NaLiYb2F8 (Cmcm) by r2SCAN and HSE06 -> frequency of the highest polar LO mode 598 cm-1
K2NdP5O15 (Cc) by r2SCAN -> frequency of the highest polar LO mode 1327 cm-1